Crystal & Space group & Case & measured & Functional & Calculated band gap [eV] \\
\hline
Cd2ZrO4 & P4322 & - & - & hybrid DFT (HSE06) & 3.37 \\
As2SSe2 & C2/m & - & As2SSe2 (amorphous): optical gap = 1.62 eV (298 K, glass; edge at 15% transmission, 0.178 cm thick (absorption about 8 cm-1), optical transmission) & HSE06+D3(BJ) & 0.88 \\
TiSbP3 & Pm & - & - & vdW-DF-cx & 0.00 \\
MgTaRh2 (110) & P4/mmm & 4.3 Å thin film & - & DFT (r2SCAN) & 0.00 \\
stannite Ag2CdGeSe4 (100) & - & 8.8 Å thin film & - & hybrid DFT (HSE06) & 1.22 \\
Pt8AgAu & P2/m & - & - & HISS & 0.00 \\
BeZnMg6S8 & Amm2 & - & - & r2SCAN50 & 6.99 \\
MgAu3Zn4 (010) & C2/m & 9.1 Å thin film & - & DFT-PBEsol & 0.00 \\
LuWO4 (010) & P2/c & 16.4 Å thin film & - & DFT (r2SCAN) & 0.00 \\
NiAsO4 & I41md & - & - & HISS & 2.01 \\
ScBN2 (11-20) & P3m1 & 9.1 Å thin film & - & HLE17 & 1.65 \\
WRu3 & I4/mmm & - & - & HSE12 & 0.00 \\
Lu2TlF7 (100) & Cmmm & 6.9 Å thin film & - & HISS & 7.19 \\
LaBi3 & - & (100) film, about 9 Å thick ({110} on the underlying tetragonal axes), with Pb for the outermost Bi & - & DFT-PBEsol & 0.00 \\
PtNi3 & I4/mmm & - & - & hybrid DFT (HSE06) & 0.00 \\
MoNiP & P-62m & - & band gap = 0 eV (Fe2P type, a metal, no gap) & hybrid DFT (HSE06) & 0.00 \\